{"compound": "reaction Cu(iPr-amd)* → Cu* + iPr-amd* on Al-terminated θ-CuAl2(001) precovered with 16.4 H per nm²", "system": "1.83 nm² cell, iPr-amd: N,N'-diisopropylacetamidinate", "method": "optB88-vdW//rev-vdW-DF2", "remark": "the same calculation in rev-vdW-DF2 missed its lab check on clean surfaces' barriers; the surface itself rearranges; the layer rearranges into a higher form than its reference, and a lower one may exist; may include a further rebuilding of the surface; the barrier may be far too high, as the top wasn't joined to the reactant; no saddle, as the path falls straight to the products", "energy of the proposed path's top above the adsorbed reactant [eV]": 1.73}
{"compound": "elementary step Ir(cyclo[CCH2CH2CHCHCH2CH2CH])(MeCp)(ads) → Ir(MeCp)(ads) + cyclo[CCH2CH2CHCHCH2CH2CH](ads) on Ir(100)", "method": "optB88-vdW//rev-vdW-DF2", "remark": "the same calculation in rev-vdW-DF2 missed its lab check; an adsorbate's ring lies on the surface, and has nearly left its metal; a much lower path may exist; no saddle, and the path may rise further", "energy of the proposed path's top above the adsorbed reactant [eV]": 0.99}
{"compound": "the reaction RuO4* → RuO3* + O* on Ru(10-15) precovered with 8.9 NH per nm²", "system": "1.35 nm² cell", "method": "optB88-vdW//rev-vdW-DF2", "remark": "the same calculation in rev-vdW-DF2 missed its lab check on clean surfaces' barriers; the layer rearranges into a higher form than its reference, and a lower one may exist; no saddle, as the path falls straight to the products; further bonds break past the saddle", "energy of the proposed path's top above the adsorbed reactant [eV]": 0.33, "energy of the proposed path's top relative to the gas-phase reactant [eV]": -4.14}
{"compound": "Si2H6* → SiH3SiH2* + H* on Cl-precovered, Si-terminated NbSi2(10-12) (9.1 Cl/nm²)", "system": "A = 1.53 nm²", "method": "rev-vdW-DF2", "remark": "this method missed its lab check on clean surfaces' barriers; the surface itself rearranges; the layer rearranges into a lower form than its reference; an adsorbed state may be short-lived; it may split as it lands; the layer has a lower arrangement that the search missed; counts from the reactant's rearranged layer; the top may be too high, as its layer is in a higher form than the reactant's; the search may have missed a lower arrangement of the layer; may include a further rebuilding of the surface; the barrier may be far too high, as the top wasn't joined to the reactant; getting through the layer probably has a higher barrier; no saddle, as the path falls straight to the products", "energy of the proposed path's top above the adsorbed reactant [eV]": 0.92}
{"compound": "reaction TiBr4* → TiBr3* + Br* on Al-terminated γ-TiAl(110) precovered with 3.7 CH3CH(CH2)CH3 per nm²", "system": "A = 1.37 nm²", "method": "r2SCAN+rVV10//rev-vdW-DF2", "remark": "the same calculation in rev-vdW-DF2 missed its lab check on clean surfaces' barriers; the surface itself rearranges; the energy of spin polarization is rev-vdW-DF2's; the program warned about an electronic state; an adsorbed state may be short-lived; the layer rearranges into a higher form than its reference, and a lower one may exist; may include a further rebuilding of the surface; getting through the layer probably has a higher barrier; no saddle, as the path falls straight to the products; the slab's lower magnetic state isn't used", "energy of the proposed path's top above the adsorbed reactant [eV]": 0.00}
{"compound": "reaction Ru(C6H6)(chd)* → Ru(C6H6)* + chd* on Al-terminated RuAl(100) precovered with 14.9 Al per nm²", "system": "1.61 nm² cell, chd: 1,3-cyclohexadiene", "method": "RPBE//rev-vdW-DF2", "remark": "the barrier may be too high, as the path starts above the reactants' lowest state; the layer is metastable; no saddle, and the path may rise further; the reactant is unbound in this method, so this means little", "energy of the proposed path's top above the adsorbed reactant [eV]": 2.85}
{"compound": "the reaction Al(CH3)3* → Al(CH3)2* + CH3* on Al-terminated Al3Ti(110) precovered with 3.6 N(CH3)2 per nm²", "system": "1.4 nm² cell", "method": "RPBE//rev-vdW-DF2", "remark": "an adsorbed state may be short-lived; it may split as it lands; the layer rearranges into a higher form than its reference, and a lower one may exist; the barrier may be far too high, as the top wasn't joined to the reactant; no saddle, as the path falls straight to the products; further bonds break past the saddle; the reactant is unbound in this method, so this means little", "energy of the proposed path's top above the adsorbed reactant [eV]": 1.67}
{"compound": "reaction Ni(tmeda)(C2H5)Cl* → Ni(tmeda)Cl* + C2H5* on Al-terminated NiAl(100)", "system": "tmeda: tetramethylethylenediamine", "method": "r2SCAN+rVV10//rev-vdW-DF2", "remark": "the same calculation in rev-vdW-DF2 missed its lab check; a bond is so stretched that an adsorbate may be little more than its pieces; a pose with a barely broken bond is lower; no saddle, as the path falls straight to the products", "energy of the proposed path's top above the adsorbed reactant [eV]": 0.05}
{"compound": "Pt(CH3)2(cod)* → Pt(CH3)2* + cod* on the Pt(111) surface", "system": "cod: 1,5-cyclooctadiene", "method": "optB88-vdW//rev-vdW-DF2", "remark": "the same calculation in rev-vdW-DF2 missed its lab check; it probably has a faster way to split; no saddle, and the path may rise further", "energy of the proposed path's top above the adsorbed reactant [eV]": 0.24, "energy of the proposed path's top relative to the gas-phase reactant [eV]": -1.95}
{"compound": "reaction SiH3CH3* → SiH2CH3* + H* on Ni-terminated δ-Ni2Si(100) (axes b < a < c) precovered with 5.7 CO per nm²", "system": "A = 1.05 nm²", "method": "r2SCAN+rVV10//rev-vdW-DF2", "remark": "the same calculation in rev-vdW-DF2 missed its lab check on clean surfaces' barriers; the layer rearranges into a higher form than its reference, and a lower one may exist; no saddle was found on the path", "energy of the proposed path's top above the adsorbed reactant [eV]": 0.04, "energy of the proposed path's top above the separately adsorbed products [eV]": 0.07, "energy of the proposed path's top relative to the gas-phase reactant [eV]": -1.59, "energy of the proposed path's top less that on the clean surface, both relative to the gas [eV]": 0.29}
{"compound": "Al(CH3)ClI* dissociating to AlClI* + CH3* on Al/Cu-terminated η2 CuAl(001) in the b < c < a axis convention", "method": "rev-vdW-DF2", "remark": "this method missed its lab check; no saddle was found on the path", "energy of the proposed path's top above the adsorbed reactant [eV]": 0.56, "energy of the proposed path's top relative to the gas-phase reactant [eV]": -1.58}
{"compound": "decomposition of adsorbed MoF4 to adsorbed MoF3 and adsorbed F on silicon-terminated Mo3Si(110) with 17.7 preadsorbed silicon atoms per square nanometer", "system": "A = 1.35 nm²", "method": "r2SCAN+rVV10//rev-vdW-DF2", "remark": "the same calculation in rev-vdW-DF2 missed its lab check on clean surfaces' barriers; the surface itself rearranges; the search may have missed a lower arrangement of the layer; no saddle, as the path falls straight to the products; the top lies below the separated reactants or products", "energy of the proposed path's top above the adsorbed reactant [eV]": -0.18}
{"compound": "decomposition of surface-bound MoOF4 to surface-bound MoOF3 and fluorine adatom on Mo(321)", "method": "r2SCAN+rVV10//rev-vdW-DF2", "remark": "the same calculation in rev-vdW-DF2 missed its lab check; it probably has a faster way to split; no saddle, as the path falls straight to the products; further bonds break past the saddle; the top lies below the separated reactants or products", "energy of the proposed path's top above the adsorbed reactant [eV]": -0.07, "energy of the proposed path's top relative to the gas-phase reactant [eV]": -5.16}
{"compound": "reaction Ti(CH3)2Cp2* → Ti(CH3)Cp2* + CH3* on Si-terminated C54-TiSi2(111) precovered with 2.8 (Cp) per nm²", "system": "A = 1.82 nm²", "method": "RPBE//rev-vdW-DF2", "remark": "no saddle, and the path may rise further; the reactant is unbound in this method, so this means little", "energy of the proposed path's top above the adsorbed reactant [eV]": 0.19}
{"compound": "reaction SiH3SiH2* → SiH3* + SiH2* on Si-terminated IrSi(011) (axes b < a < c) precovered with 10.2 F per nm²", "system": "A = 1.57 nm²", "method": "RPBE//rev-vdW-DF2", "remark": "the surface itself rearranges; the layer rearranges into a lower form than its reference; an adsorbed state may be short-lived; the layer has a lower arrangement that the search missed; counts from the reactant's rearranged layer; the top may be too high, as its layer is in a higher form than the reactant's; the search may have missed a lower arrangement of the layer; may include a further rebuilding of the surface; the barrier may be far too high, as the top wasn't joined to the reactant; no saddle, as the path falls straight to the products", "energy of the proposed path's top above the adsorbed reactant [eV]": 1.99}
{"compound": "reaction Si2H6* → 2 SiH3* on Ni/Si-terminated NiSi(111) precovered with 1.9 Me-amd per nm²", "system": "1.54 nm² cell, Me-amd: N,N'-dimethylacetamidinate", "method": "rev-vdW-DF2", "remark": "this method missed its lab check on clean surfaces' barriers; an adsorbed state may be short-lived; the search may have missed a lower arrangement of the layer; the barrier may be far too high, as the top wasn't joined to the reactant; getting through the layer probably has a higher barrier; no saddle, as the path falls straight to the products", "energy of the proposed path's top above the adsorbed reactant [eV]": 0.44}
{"compound": "dissociation of adsorbed Rh(acac)(CO)2 into Rh(CO)2* and acac* on rhodium(111) bearing a CO precoverage of 7.6 nm⁻²", "system": "1.57 nm² cell, acac: acetylacetonate", "method": "optB88-vdW//rev-vdW-DF2", "remark": "the same calculation in rev-vdW-DF2 missed its lab check on clean surfaces' barriers; the barrier may be far too high, as the path may not begin at the reactant's lowest pose; the barrier may be far too high, as the top wasn't joined to the reactant; no saddle, as the path falls straight to the products", "energy of the proposed path's top above the adsorbed reactant [eV]": 1.48, "energy of the proposed path's top relative to the gas-phase reactant [eV]": -1.07}
{"compound": "dissociation of adsorbed Si3H8 into adsorbed SiH3SiH2 and SiH3 on Si-terminated NiSi2(111) with 8.7 preadsorbed Cl atoms per nm²", "system": "A = 1.15 nm²", "method": "r2SCAN+rVV10//rev-vdW-DF2", "remark": "the same calculation in rev-vdW-DF2 missed its lab check on clean surfaces' barriers; the surface itself rearranges; no saddle, and the path may rise further", "energy of the proposed path's top above the adsorbed reactant [eV]": 2.90, "energy of the proposed path's top relative to the gas-phase reactant [eV]": 2.53}
{"compound": "the reaction Co(iPr-dad)* → Co* + iPr-dad* on Co/Si-terminated CoSi2(110)", "system": "iPr-dad: 1,4-diisopropyl-1,4-diazabutadiene", "method": "rev-vdW-DF2", "remark": "this method missed its lab check; no saddle was found on the path", "energy of the proposed path's top above the adsorbed reactant [eV]": 0.50}
{"compound": "reaction AlH3(N(CH3)3)* → AlH2(N(CH3)3)* + H* on Al-terminated Al3Ta(110) precovered with 17.9 Ta per nm²", "system": "A = 1.4 nm²", "method": "r2SCAN+rVV10//rev-vdW-DF2", "remark": "the same calculation in rev-vdW-DF2 missed its lab check on clean surfaces' barriers; a bond is so stretched that an adsorbate may be little more than its pieces; an adsorbed state may be short-lived; it may split as it lands; no saddle, as the path falls straight to the products", "energy of the proposed path's top above the adsorbed reactant [eV]": 0.05}